crystal; symmetry; case; theory; remark; result
Sn2Si5Ge7; #119; substitutional Sb impurity at the Ge site (site 1 of 4), 1 in every 14 substituted; r2SCAN meta-GGA; -; ΔE_sub 1.0 eV
Sr2NiF6; P-3m1; -; DD-PBE0; -; highest spin moment of any atom 1.821 μ_B
ZnMoO4; #15; 2D sheet, 2 layers thick; HISS; -; valence band maximum below the vacuum level 9.5 eV
LiSrHTa2O7; #40; substitutional Ru impurity at the Ta site (6-fold site), 12.5% Ru-doped; DFT (PBEsol); doubtful: two programs disagree under PBEsol; highest spin moment of any atom 1.542 μ_B